r2SCAN + SOC predicts that AsSeS (C2/m) has a valence-band spin splitting of 0.00 meV, a linear spin-splitting coefficient for holes of 0.00 eV Å, a spin splitting of the conduction band of 0.00 meV and a k-linear conduction-band spin-splitting coefficient of 0.00 eV Å.
r2SCAN + SOC predicts that K2(N3)Cl (P4/mbm) has a valence-band spin splitting of 0.00 meV, a linear spin-splitting coefficient for holes of 0.00 eV Å, a spin splitting of the conduction band of 0.00 meV and a k-linear conduction-band spin-splitting coefficient of 0.00 eV Å.
r2SCAN + SOC gives YHfF7 (P21) a valence-band spin splitting of 1 meV, a spin splitting of the conduction band of 14 meV and a k-linear conduction-band spin-splitting coefficient of 0.08 eV Å.
r2SCAN + SOC predicts that Ag3CrO4Cl (P4/nmm) has a valence-band spin splitting of 0.00 meV, a linear spin-splitting coefficient for holes of 0.00 eV Å, a spin splitting of the conduction band of 0.00 meV and a k-linear conduction-band spin-splitting coefficient of 0.00 eV Å.
r2SCAN + SOC gives C13H6F5N (P-1) a valence-band spin splitting of 0.00 meV, a linear spin-splitting coefficient for holes of 0.00 eV Å, a spin splitting of the conduction band of 0.00 meV and a k-linear conduction-band spin-splitting coefficient of 0.00 eV Å.
r2SCAN + SOC predicts that K2Zn3S4 (Ibam) has a valence-band spin splitting of 0.00 meV, a linear spin-splitting coefficient for holes of 0.00 eV Å, a spin splitting of the conduction band of 0.00 meV and a k-linear conduction-band spin-splitting coefficient of 0.00 eV Å.
r2SCAN + SOC gives CuNb3O8 (P21/c) a valence-band spin splitting of 0.00 meV, a linear spin-splitting coefficient for holes of 0.00 eV Å, a spin splitting of the conduction band of 0.00 meV and a k-linear conduction-band spin-splitting coefficient of 0.00 eV Å.
r2SCAN + SOC gives RbKSnSe2S (P-1) a valence-band spin splitting of 0.00 meV, a linear spin-splitting coefficient for holes of 0.00 eV Å, a spin splitting of the conduction band of 0.00 meV and a k-linear conduction-band spin-splitting coefficient of 0.00 eV Å.